{"formula": "BaPtTeO6", "sg": "P312, #149", "xc": "SevenNet-l3i5 (machine-learned potential)", "wavenumber of the lowest-lying optical phonon at the Brillouin zone centre (negative if imaginary) [1/cm]": 84.12}
{"formula": "In5GaAl2As8", "sg": "Pm", "case": "neutral In interstitial, 32-atom cell, from the pure elements", "xc": "HSE", "remark": "doubtful: it includes the strain energy of another functional's geometry", "formation energy [eV]": 2.6}
{"formula": "ordered Hf0.25Ti0.75As0.5P0.5", "sg": "P3m1, #156", "case": "selenium incorporated on the phosphorus sublattice (next to 6 Ti), 1/8 substitution", "xc": "LDA", "remark": "doubtful: it includes the strain energy of another functional's geometry", "substitution energy E_sub [eV]": 0.4}
{"formula": "Sc2Si3(100)", "sg": "Fdd2, #43", "case": "4.5 Å thin film", "xc": "MS1", "remark": "doubtful: it includes the strain energy of another functional's geometry", "specific surface energy [J m-2]": 1.1}
{"formula": "Ta2V3Rh", "sg": "P6_3/mmc, #194", "case": "titanium incorporated on the tantalum sublattice, 1/12 substitution", "xc": "GGA-PBEsol", "substitution energy E_sub [eV]": 0.0}
{"formula": "Hf2Zr2TaS10", "sg": "P-3m1, #164", "case": "neutral zirconium vacancy, 45 atoms per supercell", "xc": "optB88-vdW", "density of states within about 0.4 eV of the Fermi energy [states/eV per atom]": 0.383}
{"formula": "In3Se2S2", "sg": "R3m", "case": "N substituting for S (site 1 of 2), 1 in 8", "xc": "r²SCAN", "density of states within about 0.4 eV of the Fermi energy [states/eV per atom]": 0.227}
{"formula": "Cd3ZnTe4", "sg": "Pmc21", "case": "neutral Te vacancy (site 1 of 4), 32-atom cell", "xc": "LDA", "calculated width of the largest electronic gap close to EF [eV]": 0.604, "calculated E_LUMO − E_HOMO [eV]": 0.604}